Simulation summary

Within HISS, vacant O site near the junction of SiO2 with the (001) surface of Si (d = 0.6 Å from interface 2 into a-SiO2, local coordination 2 × Si) (remark: one site in one model; shallow levels aren't counted) is found to have a Fermi-level-independent charge state within the band gap of Si of 0.00 e.